Simulation summary

With HSE, we obtain for Cr1 O8 Rb1 S2 (space group P-3, no. 147) a V/N of 14.3 Å^3/atom.
Calculations on C16H15 (space group P-1, no. 2) (at 0.5 GPa) with r2SCAN+D3(BJ) yield a lowest zone-centre optic mode frequency (negative when imaginary) of 51.29 cm-1.
Calculations on Ba3 Mg1 Sr5 (space group Imm2, no. 44) (+0.75% biaxial strain in the (010) plane) with r²SCAN yield a V/N of 54.2 Å^3/atom.
Calculations on Cs2Li4MoO6 (space group P-3m1) with LDA+U yield a harmonic mean of the directional hole effective masses of 1.867 m0.
With GGA-PBEsol, we obtain for Cd1 Hg6 Pb1 Se8 (space group Pm, no. 6) a V/N of 30.0 Å^3/atom.
Calculations on Ge1 Sn3 Te4 (space group P2/c, no. 13) with mTASK yield a strong-absorption onset (α = 10 μm⁻¹) of 0.960 eV, a reflectance R at λ = 589 nm of 67.81 %, a real refractive index (589 nm) of 4.932, an Im(ñ) at 589 nm of 5.108, a real refractive index (193 nm) of 0.840 and an Im(ñ) at 193 nm of 1.380.
With DFT-LDA, we obtain for Se4 Te1 Zr1 (space group C2/m, no. 12) (-3% biaxial strain in the (100) plane) a strain energy per atom of 17.78 meV atom⁻¹ and a mean biaxial stress (tension positive) of -3.880 GPa.
Calculations on Au3 In2 Ni4 (space group C2/m, no. 12) (-1% biaxial strain in the (001) plane) with r2SCAN+SOC yield a DOS near E_F (about ±0.2 eV) of 0.459 states/eV per atom.
With PET-OMat-S (machine-learned potential), we obtain for Re1 Se8 Ti4 (space group C2/m, no. 12) a B_0 of 68 GPa.
Calculations on zircon-type YVO4 (+2% biaxial strain in the (100) plane) with r²SCAN yield a harmonic mean of the directional hole effective masses of 4.210 m0, a strain energy per atom of 9.920 meV atom⁻¹ and a mean biaxial stress (tension positive) of 5.979 GPa.
Calculations on Co1 Ni6 Rh1 (space group P4/mmm, no. 123) with MACE-MPA-0 (machine-learned potential) yield a stiffness matrix element C44 of 134.1 GPa, a Poisson's ratio (Voigt–Reuss–Hill average) of 0.303, a polycrystalline P-wave velocity of 6.114 km/s, a polycrystalline transverse sound velocity of 3.249 km/s and a Debye temperature (elastic) of 479.6 K.
With r²SCAN, we obtain for Mn1 O3 Sr2 (space group C2/c, no. 15) (+2% biaxial strain in the (001) plane) (remark: not the ground state) a net magnetization of 0.83 μ_B/atom.